compound & space group & system & functional & remark & result \\
\hline
reaction SiO2(g) + e⁻ → SiO⁺(g) + O(g) + 2e⁻ & - & - & PBE0-D3(BJ)//ωB97X-D3(BJ) & not checked against measurements & 0 K thermochemical threshold energy 15.70 eV \\
(101) surface of α-cristobalite SiO2 with 4.9 Q³ silanols per nm² & - & reaction O-H* + SiH3(NiPr2) → O-SiH2(NiPr2)* + H2 (first ligand exchange), 1.63 nm² supercell & transition-state theory on HSE06-D3(BJ)//r2SCAN+rVV10 & r2SCAN+rVV10 missed its lab check on barriers & log10 of the rate constant (s⁻¹) for reaction from the adsorbed state at 100 °C -8.9; log10 of the rate constant (s⁻¹) for reaction from the adsorbed state at 200 °C -4.5; log10 of the rate constant (s⁻¹) for reaction from the adsorbed state at 300 °C -1.6; log10 of the rate constant (s⁻¹) for reaction from the adsorbed state at 400 °C 0.4 \\
OH⁻ attack on a WO2(OH)-OWO2OH cluster representing WO3 with W–O bond rupture in aqueous medium & - & 4 more waters included explicitly, 1 mol dm⁻³ etchant, proceeds by hydrolysis & ωB97M-V/SMD//B3LYP-D4 & this method missed its lab check; includes the metal's uptake of water; the metal may hold too few waters; forms with a further bridge, which can be much lower, were left out & ΔG of the reactant complex vs. separated reactants (25 °C) -127.4 kJ/mol; ΔG‡ (W–O cleavage, 25 °C, vs. separated reactants) -72.4 kJ/mol; Gibbs free energy change from the separated reactants to the product complex at 25 °C -80.6 kJ/mol \\
polar orthorhombic (Pca21) HfO2 with Eu on 6.25% of the cation sites and compensating vacancies on 1.56% of the O sites & - & mechanically free, single Hf30Eu2O63 SQS, monodomain, long axis as 1, polarization as 3, sign of P taken from the fluorite reference & DFT (r2SCAN) & not checked against measurements & piezoelectric coefficient d33 -1.8 pm/V; piezoelectric coefficient d31 -3.5 pm/V; piezoelectric coefficient d32 -2.0 pm/V; piezoelectric coefficient d15 -3.6 pm/V; piezoelectric coefficient d24 6.5 pm/V; substrate-clamped piezoelectric response d33,f along c -3.44 pm/V \\
Sn_2 cluster on monolayer WSe2 & - & most stable configuration found, no reaction with the surface & DFT (PBEsol) & the same calculation in r2SCAN+rVV10 missed its lab check; the program warned about an electronic state & per-atom atomization energy of the supported cluster, to free atoms and the bare surface 1.97 eV \\
reaction Ti(CH3CH(CH3)O)4* → Ti(CH3CH(CH3)O)3* + CH3CH(CH3)O* on Si-terminated C49-TiSi2(021) (axes a < c < b) & - & - & RPBE//rev-vdW-DF2 & this method puts whole depositions too far uphill & reaction energy with each species adsorbed separately -0.70 eV \\
gas-phase ion-pair formation e⁻ + Cu(hfac)(vtms) → Cu(vtms)⁺ (rearranged) + hfac⁻ + e⁻ & - & hfac: hexafluoroacetylacetonato, vtms: vinyltrimethylsilane & B2GP-PLYP-D3(BJ)//ωB97X-D3(BJ) & not checked against measurements & 0 K thermochemical threshold energy 6.74 eV \\
4H-silicon carbide & P63mc, hexagonal & (F(i)–V(Si)) defect complex, 4H polytype, charge 0, spin 3/2, on the hexagonal site of Si, about Cs symmetry, nucleus: C with 3 Si at 1.83 to 1.84 Å, with the most spin, mean of 3 alike & hybrid DFT (HSE06) & a state with opposed spins is lower; not HSE06's ground state & ¹³C isotropic hyperfine parameter a_iso 34.8 MHz; axial component b of the carbon-13 hyperfine tensor (A∥ = a + 2b) 22.2 MHz; N↑ − N↓ in the atom's Voronoi cell 0.741 electrons; Ns↑ − Ns↓ in the atom's PAW sphere 0.028 electrons; p-orbital spin population in the atom's PAW sphere 0.375 electrons \\
HCOOH(ads) → CHOH(ads) + O(ads) on the Ru(0001) surface & - & - & optB88-vdW//rev-vdW-DF2 & not checked against measurements & reaction energy with each species adsorbed separately -0.56 eV \\
S at the coincidence-site interface joining Cu(001) to TiN(001) & - & most stable interstitial site, one solute atom per 0.83 nm², matched at 13:9 surface cells, rotated by 33.7°, TiN strained by 1.5% and 1.5% & DFT (r2SCAN) & not checked against measurements; an idealized interface, with no sites tried inside the TiN & ΔE_seg (bulk Cu substitutional reference, negative = exothermic segregation) -1.28 eV \\
solid Ni(C6H9O2)2 (C6H9O2 has SMILES CC(=O)C(C)=C(C)[O-]) & - & crystal of discrete molecules packed in P-1, 1 f.u. in the primitive cell & rev-vdW-DF2 & this method missed its lab check on differences between like compounds; probably too high, as the crystal has no thermal expansion or disorder; a free molecule has an imaginary mode & Δ_subS at 298 K and 1 bar 237 J/(mol K) \\
cuprous oxide (Cu2O) & Pn-3m, cubic & Sb(Cu) defect & DFT (r2SCAN) & - & QTAIM charge of the Sb atom with the defect in the +2 charge state 0.94 e; QTAIM charge of the Sb atom with the defect in the +1 charge state 0.74 e; QTAIM charge of the Sb atom with the defect in the 0 charge state 0.51 e; QTAIM charge of the Sb atom with the defect in the -1 charge state 0.30 e; QTAIM charge of the Sb atom with the defect in the -2 charge state 0.15 e \\